Simulation summary

zinc-blende gallium monoarsenide, nearest-neighbor N_{As}–Va_{Ga} pair, charge -1, spin 1, about Cs symmetry, nucleus: As with 4 Ga at 2.45 to 2.48 Å, 4.08 Å from the atom with the most spin, mean of 2 alike; PBEsol on HSE06 geometries; arsenic-75 quadrupolar coupling constant CQ: 9.03 MHz; net spin within the atom's Voronoi cell: 0.045 electrons